Within r²SCAN, a neutral missing Rb atom (v_Rb) in CsI₄RbTl₂ [#10] (cell size N_atoms = 32) is found to have a mean outward displacement of first-shell atoms from the defect site of 0.215 Å and a maximum host-atom displacement of 0.285 Å.